Benchmark for dorallcharite (TlFe3(SO4)2(OH)6)

### Curie-Weiss temperature
| source | value | notes |
|---|---|---|
| r²SCAN+U | -421 K | calculated |
| lab | -838 K | jarosite |
| lab | -813 K | jarosite |